Calculations on SrAuSn (P63/mmc) with MACE-MPA-0 (machine-learned potential) yield a bulk modulus of 39 GPa.

Calculations on alpha′-Ag3In (No. 221) (+3.6% [110]/[001] shear strain) with HSE06 yield a lowest optical phonon at the zone centre (negative if imaginary) of 89.18 cm⁻¹.

With GW (G0W0 from LDA), we obtain for rock-salt zinc(II) oxide (No. 225) a theoretical band gap of 2.61 eV. In the lab, ZnO (adamantine, P63mc) shows a band gap of 3.3 eV (300 K).

With PBEsol, we obtain for Ni5Sb (Cmmm) a density of states within about 0.4 eV of the Fermi level of 1.314 states/eV per atom.

With SevenNet-0 (machine-learned potential), we obtain for AuCdSn (No. 216) a lowest optical phonon at the zone centre (negative if imaginary) of 86.80 cm⁻¹.

Calculations on GaAlNP (P-4m2) with HSE06 yield a lowest optical phonon at the zone centre (negative if imaginary) of 101.4 cm⁻¹.

Calculations on Pt3Au6ZnHg2 (Cmm2) (+2% biaxial strain in the (100) plane, other dimensions held) with r2SCAN yield a mean distance to the nearest neighbour of 2.788 Å, a shortest distance from Hg to its first shell of neighbours of 2.866 Å and a longest distance from Hg to its first shell of neighbours of 3.112 Å.

With HSE06, we obtain for C4V3Zr (No. 221) (cell parameters taken from TaV3C4) a lowest optical phonon at the zone centre (negative if imaginary) of 213.0 cm⁻¹.

Calculations on CsNa2RbS2 (No. 99) with LDA yield a volume of 26.7 Å³ per atom.

Calculations on β-nickel monoaluminide (+6.75% [001]/[110] shear strain) with WC yield a density of states within about 0.2 eV of the Fermi level of 0.411 states/eV per atom and a mean Fermi velocity of 7.121 10⁵ m/s.

With PBEsol, we obtain for AlCeGaZn2 (No. 44) a density of 6.662 g/cm³, a mean distance to the nearest neighbour of 2.592 Å, a lattice constant a of 4.145 Å, a lattice constant b of 4.145 Å, a lattice constant c of 10.67 Å and a mean distance from the Ce site to its 16 nearest neighbours of 3.273 Å.

With r2SCAN, we obtain for AlCuGaHf (No. 47) a formation energy of -0.40 eV per atom.